DFT results

We ran GGA-PBEsol on tetragonal LiTaO₃ in #127 and found that its energy difference ΔE with respect to the Cmcm phase is -100.0 meV per atom. We ran vdW-DF-cx on trigonal NiS₂ in #164 and found that its C13 is 38.76 GPa, its C33 is 74.03 GPa, its C44 is 29.17 GPa and its polycrystalline Poisson's ratio ν (Hill average) is 0.266. When MoPdS4 in P21/c is calculated with LAK (remark: doubtful: it includes the strain energy of another functional's geometry), the ΔH_f is -0.35 eV atom⁻¹. When trigonal HfVTi₃S₁₀ in #156 is calculated with rev-vdW-DF2, the magnetic moment is 0.07 μB per atom. We ran r²SCAN on tetragonal K₂I₃BrF₂ in #107 and found that its calculated E_g is 1.07 eV. When SrNiGe2 in Cmcm (-2.4% biaxial strain in the (010) plane) is calculated with r²SCAN, the cell volume per atom is 19.2 Å3/atom. When monoclinic Sr₂LaWO₆ in #12 (+1% isotropic strain within the (001) plane) is calculated with r²SCAN, the maximum distance from W to its first-shell neighbors is 1.982 angstrom and the lattice strain Δd/d_0 of the (001) planes is -1.072 %. When rhombohedral BaSc₂FeO₆ in #148 (applied [0001]–[11̄00] shear of +2.25%) is calculated with GGA-PBEsol, the density of states within about 0.2 eV of the Fermi energy is 0.546 states/eV per atom, the spin polarization near the Fermi level is -100 %, the maximum local spin moment is 1.595 μ_B, the total energy per atom referenced to zero strain is 0.786 meV per atom and the σ_shear is 0.871 GPa. We ran SevenNet-l3i5 (machine-learned potential) on trigonal In₂Al₄As₅P in #156 (cell parameters taken from Ga₂Al₄As₅P) and found that its K_0 is 82 GPa. We ran DFT-LDA on cubic Mg₂RuH₆ in #225 (+2% axial strain in the [111] direction) (remark: doubtful) and found that its directionally averaged hole effective mass (harmonic mean) is 8.663 m₀. When Zn2SnPbW2O12 in P-3 is calculated with evGW0@r2SCAN, the calculated E_g (direct) is 2.714 eV. We ran GGA-PBEsol on CaZn2O3 in I-4m2 and found that its ΔH_f is -1.91 eV atom⁻¹.